DFT results

r²SCAN predicts that Mg_In in CsCl-type RhIn in No. 221 (1 of 16 replaced) has a DOS within ~0.4 eV of EF of 0.438 states/eV per atom.
M11-L gives Ag substituting for Pt in orthorhombic PtSi in Pnma (1 in 16) a DOS within ~0.4 eV of EF of 0.255 states/eV per atom.
PBEsol+SOC gives Br_Te in Zr2BTe in No. 194 (doped with 25% bromine) a DOS within ~0.4 eV of EF of 0.421 states/eV per atom.
PBEsol predicts that Sb substituting for Si (4-fold site) in ScPt2Si2 in P4/nmm (1 in 16) has a DOS within ~0.4 eV of EF of 0.412 states/eV per atom.
rev-vdW-DF2 predicts that NiAg11Sn4 in No. 25 has a DOS within ~0.4 eV of EF of 0.333 states/eV per atom.
PBEsol predicts that neutral O_i in Mg3Y3PdCuAl in No. 143 (periodic cell with 27 atoms) has a DOS within ~0.4 eV of EF of 0.671 states/eV per atom.
HSE06 predicts that Fe_Cu in La2Cu2O5 in No. 55 (1 of 8 replaced) has a DOS within ~0.4 eV of EF of 0.010 states/eV per atom, a net magnetic moment of the simulation cell (spin only) of 3 μ_B and a highest spin moment of any atom of 3.861 μ_B.
HSE06 gives Mg10LaPd2 in No. 2 a DOS within ~0.4 eV of EF of 0.434 states/eV per atom.
vdW-DF2 gives a neutral Mg-on-La antisite in CaMg2LaAg4 in R-3m (32-atom cell) a DOS within ~0.4 eV of EF of 0.549 states/eV per atom.
r2SCAN+rVV10 gives Hf3FeCo2 in No. 164 a DOS within ~0.4 eV of EF of 0.441 states/eV per atom, a spin polarisation near the Fermi level of 50.94 % and a highest spin moment of any atom of 1.343 μ_B.
PBEsol predicts that As_Sb (4-fold site) in La2Ni4GeSb3 in No. 115 (1 of 12 replaced) has a DOS within ~0.4 eV of EF of 0.533 states/eV per atom.
r²SCAN gives neutral V_Cu in Ti2Rh9Cu in No. 123 (periodic cell with 48 atoms) a DOS within ~0.4 eV of EF of 0.882 states/eV per atom.